Computed values

* BaAsF (space group Cmcm), -1% biaxial strain in the (001) plane: SG4 (remark: doubtful) D(E) averaged from about 0.2 eV below to about 0.2 eV above E<sub>F</sub> 0.154 states/eV per atom
* Al<sub>3</sub>WTi<sub>2</sub> (space group R-3m): r2SCAN D(E) averaged from about 0.2 eV below to about 0.2 eV above E<sub>F</sub> 0.657 states/eV per atom, directionally averaged bare plasma frequency 3.660 eV, unscreened plasma energy in the basal plane 3.028 eV, Drude plasma energy ħω_p along the c axis 4.676 eV, (ρλ)_avg over directions 13.43 10⁻¹⁶ Ω m², resistivity–mean free path product in the basal plane 17.86 10⁻¹⁶ Ω m²
* Sc<sub>2</sub>Si (space group P-62m), on the lattice of Ti2Si: TPSS D(E) averaged from about 0.2 eV below to about 0.2 eV above E<sub>F</sub> 1.112 states/eV per atom
* InZnBa (space group C2/m): optB88-vdW D(E) averaged from about 0.2 eV below to about 0.2 eV above E<sub>F</sub> 0.782 states/eV per atom
* BaGeO (space group R-3m): PBEsol D(E) averaged from about 0.2 eV below to about 0.2 eV above E<sub>F</sub> 0.391 states/eV per atom, shear modulus (VRH average) 13.04 GPa, Young's modulus (Voigt–Reuss–Hill average) 33.73 GPa, elastic stiffness constant C<sub>11</sub> 84.40 GPa, elastic stiffness constant C<sub>12</sub> 44.49 GPa, elastic stiffness constant C<sub>13</sub> 6.96 GPa
* A15 Nb3Pt (space group Pm-3n): TM D(E) averaged from about 0.2 eV below to about 0.2 eV above E<sub>F</sub> 1.291 states/eV per atom
* iron rhodium (FeRh) (space group Pmma): PBEsol+SOC (remark: not the ground state) D(E) averaged from about 0.2 eV below to about 0.2 eV above E<sub>F</sub> 1.596 states/eV per atom, maximum local spin moment 1.833 Bohr magnetons, maximum absolute local orbital moment 0.067 Bohr magnetons [experiment: FeRh (ordered, Pm-3m): ordered moment = 3.1 μB (for Fe, ferromagnetic phase, approximate)]
* GaRh<sub>5</sub>CoMo (space group Pmmm): LDA D(E) averaged from about 0.2 eV below to about 0.2 eV above E<sub>F</sub> 0.755 states/eV per atom
* Ru2Al7 (space group P-31m): HSE06 (remark: doubtful) D(E) averaged from about 0.2 eV below to about 0.2 eV above E<sub>F</sub> 0.406 states/eV per atom
* L12 Ir<sub>3</sub>Ti: PBEsol D(E) averaged from about 0.2 eV below to about 0.2 eV above E<sub>F</sub> 0.666 states/eV per atom, avg. Fermi velocity v<sub>F</sub> 4.910 10⁵ m/s, directionally averaged bare plasma frequency 6.141 eV, (ρλ)_avg over directions 7.575 10⁻¹⁶ Ω m²
* ordered Mo<sub>0.25</sub>W<sub>0.75</sub> (space group P4/mmm): SOGGA D(E) averaged from about 0.2 eV below to about 0.2 eV above E<sub>F</sub> 0.481 states/eV per atom, avg. Fermi velocity v<sub>F</sub> 5.712 10⁵ m/s
* Ag<sub>8</sub>CuCo (space group Cmmm), on the lattice of CoCuPt8: r2SCAN (remark: doubtful) D(E) averaged from about 0.2 eV below to about 0.2 eV above E<sub>F</sub> 0.252 states/eV per atom
* Fe<sub>2</sub>BaSbAs (space group I4mm), on the lattice of BaMn2SbAs: LDA D(E) averaged from about 0.2 eV below to about 0.2 eV above E<sub>F</sub> 0.974 states/eV per atom, spin polarization around the Fermi energy -29.27 %, maximum local spin moment 0.327 Bohr magnetons
* Au<sub>2</sub>Ta (space group I4/mmm): LDA D(E) averaged from about 0.2 eV below to about 0.2 eV above E<sub>F</sub> 0.675 states/eV per atom, avg. Fermi velocity v<sub>F</sub> 3.914 10⁵ m/s
* PdPtSi (space group F-43m): r2SCAN D(E) averaged from about 0.2 eV below to about 0.2 eV above E<sub>F</sub> 0.443 states/eV per atom, avg. Fermi velocity v<sub>F</sub> 6.664 10⁵ m/s
* Mn<sub>7</sub>Pd (space group Fm-3m): HSE06 D(E) averaged from about 0.2 eV below to about 0.2 eV above E<sub>F</sub> 0.514 states/eV per atom, spin polarization around the Fermi energy -63.92 %, maximum local spin moment 3.606 Bohr magnetons
* PdPtRhHf (space group Pmmm): LDA D(E) averaged from about 0.2 eV below to about 0.2 eV above E<sub>F</sub> 0.758 states/eV per atom, avg. Fermi velocity v<sub>F</sub> 3.309 10⁵ m/s
* AlB2-type scandium diboride (space group P6/mmm), -0.8% biaxial strain in the (0001) plane: r2SCAN D(E) averaged from about 0.2 eV below to about 0.2 eV above E<sub>F</sub> 0.282 states/eV per atom, avg. Fermi velocity v<sub>F</sub> 6.332 10⁵ m/s, ΔE vs. the undeformed cell 2.651 meV atom⁻¹, mean in-plane stress σ<sub>∥</sub> (positive = tensile) -4.459 GPa
* CdSc<sub>2</sub> (space group Cmcm), on the lattice of Sc2Zn: r2SCAN+SOC D(E) averaged from about 0.2 eV below to about 0.2 eV above E<sub>F</sub> 1.043 states/eV per atom
* titanium nitride (TiN) (space group P6<sub>3</sub>/mmc), started as wurtzite: SCAN D(E) averaged from about 0.2 eV below to about 0.2 eV above E<sub>F</sub> 0.475 states/eV per atom, avg. Fermi velocity v<sub>F</sub> 4.977 10⁵ m/s, E − E<sub>rocksalt</sub> 115.7 meV atom⁻¹
* ScPtCuZn (space group I-4m2), on the lattice of ScPtPdZn: SCAN+rVV10 D(E) averaged from about 0.2 eV below to about 0.2 eV above E<sub>F</sub> 0.561 states/eV per atom, avg. Fermi velocity v<sub>F</sub> 4.560 10⁵ m/s
* RuTeF (space group P3m1): LDA D(E) averaged from about 0.2 eV below to about 0.2 eV above E<sub>F</sub> 0.808 states/eV per atom, avg. Fermi velocity v<sub>F</sub> 1.710 10⁵ m/s, spin polarization around the Fermi energy -79.77 %, maximum local spin moment 0.830 Bohr magnetons
* Nb<sub>2</sub>TaGe<sub>6</sub> (space group C222): HSE06 D(E) averaged from about 0.2 eV below to about 0.2 eV above E<sub>F</sub> 0.322 states/eV per atom
* LaMgGe<sub>2</sub> (space group P4/mmm): optB88-vdW D(E) averaged from about 0.2 eV below to about 0.2 eV above E<sub>F</sub> 0.491 states/eV per atom, avg. Fermi velocity v<sub>F</sub> 7.053 10⁵ m/s